DFT results

DFT (PBEsol) predicts that ZnMgO₂ (No. 166) ((0001)-plane biaxial strain: +0.8%) has a (0001) out-of-plane strain of -0.496 %.
DFT (PBE) gives Al₁₀WNb (No. 149) ((0001)-plane biaxial strain: -0.75%) a (0001) out-of-plane strain of 0.362 %.
DFT (PBE) gives InV₄C₃ (No. 194) ((0001)-plane biaxial strain: +3%) a (0001) out-of-plane strain of -1.909 %.
DFT (PBEsol) predicts that Mo₃Ti₃C₄Si₂ (No. 156) ((0001)-plane biaxial strain: +1.6%) has a (0001) out-of-plane strain of -1.575 %.
DFT (PBE) gives 8H-zinc sulphide (No. 186) ((0001)-plane biaxial strain: -1%) a (0001) out-of-plane strain of 0.606 %.
PBE+D3(BJ) gives MoSTe (R3m) (+2.4% biaxial strain in the (0001) plane) a (0001) out-of-plane strain of -1.421 %.
rev-vdW-DF2 predicts that MoSeTe (P-6m2) (-3% biaxial strain in the (0001) plane) has a (0001) out-of-plane strain of 1.546 %.
PBE+D3(BJ) predicts that HfZrSe4 (P-3m1) (+2% biaxial strain in the (0001) plane) has a (0001) out-of-plane strain of -0.816 %.